Simulation summary

Formula	Symmetry	Case	Method	Theoretical E$_{gap}$ [eV]	experiment
zirconium nitride	P6$_3$/mmc	-1% uniaxial deformation along [1-100]	DFT (r2SCAN)	0.00	unstrained ZrN (phase not stated): band gap = 0 eV (metallic, no gap)